Task: estimate the HSE06 result for a regular C-C bond plus Cl near the SiO2-on-4H-SiC interface, polar faces, model 4 (1.1 Å into the 4H-SiC from its (0001) silicon-face interface with SiO2 (interface 1)) (remark: one site in one model; the passivant doesn't stay bonded at the defect; the defect moves or rebonds away from this site; this method missed its lab check).
Answer: C-13 A_iso for the atom with the most unpaired spin in the 0 charge state 116.0 MHz